Computed values

| compound | symmetry | case | functional | remark | result |
|---|---|---|---|---|---|
| In4Sb2Te9 | C2/m | - | r2SCAN+rVV10 | doubtful: it includes the strain energy of another functional's geometry | formation energy per atom -0.3 eV/atom |
| ZnGa3Al12 | P4/mmm | In substituting for Al (site 3 of 5), 1 in 24 | mBEEF | doubtful: it includes the strain energy of another functional's geometry | energy of substitution 0.6 eV |
| ScSbSeTe₂ | C2/m, no. 12 | sheet, 1L | r2SCAN+D3(BJ)+SOC | - | conduction band minimum below the vacuum level 4.2 eV |
| (001) SrLa₂SnO₆ surface | P2₁/c, no. 14 | 9.0 Å thick film | DFT-HSE06 | - | conduction band minimum below the vacuum level 2.5 eV |
| CaY₂Ru | - | (110) film, around 10 Å in thickness, indices relative to the ordered structure's axes, outermost Ca exchanged for Ba | DFT-PBEsol | - | near-Fermi-level density of states (DOS, window half-width ≈ 0.2 eV) 1.064 states/eV per atom |
| (100) YCuBi₂ surface | P4/nmm, no. 129 | 4.5 Å thick film | DFT-HSE06 | - | theoretical minimum direct band gap 0.587 eV |
| BaCuSF | - | (100) film, ~8 Å thick, outermost F replaced by Br | DFT-PBEsol | - | theoretical minimum direct band gap 1.607 eV |
| (100) Ba₃LaO₄ surface | I4/mmm, no. 139 | 10.7 Å thick film | DFT-r2SCAN | - | near-Fermi-level density of states (DOS, window half-width ≈ 0.2 eV) 0.398 states/eV per atom |
| (112̄0) AuIn₂SnBi surface | P3m1, no. 156 | 4.5 Å thick film | r2SCAN+SOC | doubtful: it includes the strain energy of another functional's geometry | surface formation energy 0.4 J/m² |
| Zr5AgIn4 | P4/mmm | - | DFT-PBEsol | - | elastic modulus C33 149.1 GPa; elastic modulus C44 83.67 GPa; Voigt-Reuss-Hill Poisson ratio ν_VRH 0.292; longitudinal wave velocity of the polycrystalline aggregate 4.639 km/s; aggregate shear-wave velocity VS 2.514 km/s; θD from elastic constants 303.7 K |
| Ca₂Rh₃As | R3̄m, no. 166 | - | DFT-PBEsol | - | near-Fermi-level density of states (DOS, window half-width ≈ 0.4 eV) 0.551 states/eV per atom |
| (010) Cr₂Ag₂SbS₆ surface | C2/m, no. 12 | 5.4 Å thick film | DFT-r2SCAN | - | surface formation energy 0.6 J/m² |
| Cd₅HgS₂Se₄ | P3, no. 143 | Sb_{S} (next to 3 Cd and 1 Hg), doped with 25% antimony | DFT-PBEsol | - | theoretical energy gap between occupied and unoccupied states 0.000 eV |
| (100) LaCN₂F surface | Cmcm, no. 63 | 7.7 Å thick film | optPBE-vdW | doubtful: it includes the strain energy of another functional's geometry | surface formation energy 0.8 J/m² |
| Cu2Al3 | Fmmm | - | MACE-MPA-0 (machine-learned potential) | - | volume 14 Å3/atom |
| LaAuInGa₂ | - | (100) film, ~9 Å thick ({100} of the parent tetragonal lattice), outermost Ga replaced by Al | MS-B86bl | - | theoretical E_gap 0.0 eV |